{"compound": "BaLa2Co", "space_group": "P-3m1", "system": "(11-20) surface, 10.1 Å film", "method": "r²SCAN+rVV10", "DOS within ~0.2 eV of EF [states/eV per atom]": 1.264}
{"compound": "Mo3VSeTe7", "space_group": "P3m1", "method": "r2SCAN", "max. atomic spin moment ms [μ_B]": 1.203}
{"compound": "Rb2ReI6", "space_group": "Fm-3m", "system": "(111) surface, 13.0 Å film", "method": "PBEsol", "remark": "not the ground state", "calculated energy gap [eV]": 0.71}
{"compound": "KNa2AsS4", "space_group": "I-42m", "system": "neutral vacancy on the arsenic sublattice (V_As), 32-atom cell", "method": "PBEsol", "cell spin magnetic moment [μ_B]": 1, "max. atomic spin moment ms [μ_B]": 0.132}